formula  system  theory  remark  Al 2p BE shift vs. the same atom without the defect [eV]
epitaxial Al0.25Ga0.75N constrained to the in-plane lattice of its GaN(0001) substrate  Al atom (bonded to 3 N at 1.85 to 1.86 Å; 2.0 Å from the defect's centre; 3.5 Å into the Al0.25Ga0.75N from the interface at the N face (000-1) of GaN) at an N vacancy (charge +1; 4.1 Å into the Al0.25Ga0.75N from the interface at the N face (000-1) of GaN) in a stack  r²SCAN ΔSCF on HSE06 geometries  atoms' shifts narrowly missed their lab check; one small model of the interface; the alloy is an ordered stand-in; the frozen core made Al's shifts 12% off in test molecules  0.73